Computed values

With DFT (r2SCAN), we obtain for CuMo2N3 (P-6m2) a formation enthalpy of -0.42 eV per atom. With DFT (r2SCAN), we obtain for orthorhombic Ag1 As1 Cs1 Pa1 Se2 (No. 63) a formation enthalpy of -1.19 eV per atom. With r2SCAN+rVV10, we obtain for Cs4Ta3Ni3As6 (C222) a formation enthalpy of -0.45 eV per atom. With DFT (r2SCAN), we obtain for cubic Ag3 Ga3 O12 Te2 (No. 230) a formation enthalpy of -1.22 eV per atom. Calculations on CaCu4P2 (P42/mnm) with DFT (r2SCAN) yield a formation enthalpy of -0.51 eV per atom. With r2SCAN+rVV10, we obtain for tetragonal As2 Sn1 Zn1 (No. 115) a formation enthalpy of -0.25 eV per atom. Experiment gives As2 Sn1 Zn1 (I-42d) a formation enthalpy of -58.6 kJ/mol. Calculations on Ti4Si6SeS (Amm2) with DFT (r2SCAN) yield a formation enthalpy of -0.76 eV per atom. Calculations on orthorhombic Cu1 O2 Rb1 (No. 63) with DFT (r2SCAN) yield a formation enthalpy of -1.14 eV per atom.